Simulation summary

DFT-r2SCAN predicts that BaHf(PO4)2 (C2/m) has a net magnetic moment of 0.00 μB per atom.
DFT-r2SCAN gives SrLaFeRuO6 (Pc) a net magnetic moment of 0.00 μB per atom.
r2SCAN+rVV10 gives CaGeTe2 (P4/mmm) a volume of 29.4 Å³ per atom.
DFT-r2SCAN gives the BaAgAs (10-12) surface (P63/mmc) a surface energy of 0.64 J/m².
DFT-r2SCAN predicts that the V6AlGe (103) surface (P4/mmm) has a work function of 3.90 eV.
DFT-HSE06 predicts that Ca2In2S5 (P-3m1) has a calculated least direct gap of 1.67 eV.
Boltzmann equation in r2SCAN+rVV10, with As's mass set to 121.8 gives In5SnAs3Te (P1) (temperature: 300, mass of: As, mass: 121.8) (remark: without scattering by electrons) a lattice thermal conductivity along b at 300 K by the Boltzmann equation in r2SCAN, with one element's mass changed of 6.28 W/(m K) and a lattice thermal conductivity along c at 300 K by the Boltzmann equation in r2SCAN, with one element's mass changed of 6.44 W/(m K).
r2SCAN+rVV10 predicts that Mg3Bi2O (Cmcm) has a least plasma energy over polarisations of 1.42 eV, a ratio of the second-greatest to the greatest of the three principal plasma energies of 0.71, a share of sunlight that a flat surface absorbs of 43 %, a transmittance of daylight through a film 10 nm thick of 52 %, a plasmonic quality −ε1/ε2 at 633 nm of 0.00 and a reflectance at 633 nm of 58 %.